| Formula | Space group | System | Theory | Result |
|---|---|---|---|---|
| monoclinic AlGeAsO6 | Pc, No. 7 | - | G0W0@r2SCAN (with r2SCAN's spin-orbit coupling added) | calculated minimum direct band gap (G0W0+SOC) 4.28 eV; calculated G0W0+SOC direct–fundamental gap difference 0.00 eV |
| tetragonal lead tin oxide (Pb19SnO20) | P4, No. 75 | (132) facet | DFT (r2SCAN) | surface energy γ 0.3 J m-2 |